Calculated properties

r2SCAN+rVV10 with HSE06 band edges predicts that P3221 SiO2(01-11) on F-43m GaSb(110) has a valence band discontinuity ΔEv (positive if higher in SiO2) of -4.31 eV and a conduction band discontinuity ΔEc (positive if higher in SiO2) of 2.94 eV.
r2SCAN+rVV10 with HSE06 band edges predicts that cubic BAs(110) on a cubic BeS(110) substrate has a valence band discontinuity ΔEv (positive if higher in BAs) of 2.56 eV and a conduction band discontinuity ΔEc (positive if higher in BAs) of 0.239 eV.